{"compound": "MoPt3Pd3", "space_group": "P63/m", "system": "(0001) surface, 9.0 Å film", "method": "vdW-DF-cx", "remark": "doubtful: it includes the strain energy of another functional's geometry", "γ_surf [J m⁻²]": 2.20}
{"compound": "Lu3TlC", "space_group": "Pm-3m", "system": "Si_{C}, 1 in 8", "method": "DFT (r2SCAN)", "remark": "doubtful", "density of states within about 0.4 eV of the Fermi energy [states/eV per atom]": 0.200}